Simulation summary

Calculations on Cl in an interstitial position in beta-NaFeO2-type cadmium germanium nitride with the study of a defect (r2SCAN, against HSE06's band edges, with one trapped carrier's self-interaction removed) yield a mid-gap defect formation energy in the most favourable chemical-potential limit of 5.51 eV and a formation energy of interstitial Cl at mid-gap, referenced to elemental Cl of 3.44 eV.
With r2SCAN, we obtain for the (0001) surface plane of rhombohedral Zr5Hg4C2N2 (#166) (remark: on (0001), next to Hg) a DFT-r2SCAN reaction barrier for H2 dissociation starting from the free molecule and clean surface of 1.59 eV, a r2SCAN final-state (FS) energy of H2 split into neighbouring adsorbates of 1.16 eV and a DFT-r2SCAN transition-state energy for bond cleavage in H2 of 1.59 eV.
Calculations on cubic Y2IrAg (#225) with r2SCAN yield a magnetization M of 0.00 μ_B/atom.
With r2SCAN+rVV10, we obtain for tetragonal Ta12W4InSe7 (#99) an E_form of -0.38 eV/atom.
With r2SCAN, we obtain for the (110) surface plane of tetragonal Nb5P4 (#87) a work function Φ of 4.09 eV.
With r2SCANh, we obtain for Ni2Zn14Si17P31 (P2) a crystal density of 3.42 g/cc and an energy relative to the most stable decomposition products of 40 meV atom⁻¹.
Calculations on triclinic SrAlSi5O2N7 (#1) with r2SCAN yield an E_form of -1.75 eV/atom.
With r2SCAN, we obtain for the (111) surface plane of cubic La2Sn2O7 (lanthanum stannate) (#227) (remark: may be polar) a surface energy σ of 1.50 J/m².
With RPBE, we obtain for the (100) surface of ZnHf4S8 (F-43m) a CO adsorption energy (RPBE) of -0.35 eV.
Calculations on rhombohedral Au4Ti3O8 (#166) with r2SCAN yield a crystal density of 9.06 g/cc, an energy relative to the most stable decomposition products of 117 meV atom⁻¹ and an E_coh of 5.25 eV/atom.
With r2SCAN+rVV10, we obtain for Ba2O (P-3m1) an E_form of -1.74 eV/atom.
Calculations on monoclinic La23TcO25(O2)11F (#6) with r2SCAN yield a cell volume per atom of 15.4 Å^3/atom.